Calculated properties

Q: What does HSE06 give for Sn on Ga's site next to a vacancy of N in wurtzite GaN (P63mc) (charge +1, spin 1/2, about C1 symmetry, nucleus: Ga with 3 N at 1.92 to 1.94 Å, 3.4 Å from the atom with the most spin) (remark: the isotropic part lacks core polarization)?
A: The smallest-magnitude principal value of the ⁶⁹Ga hyperfine tensor is 395 MHz, the gallium-69 hyperfine parameter along the principal axis of second-strongest coupling is 397 MHz and the gallium-69 hyperfine parameter along the principal axis of strongest coupling is 485 MHz.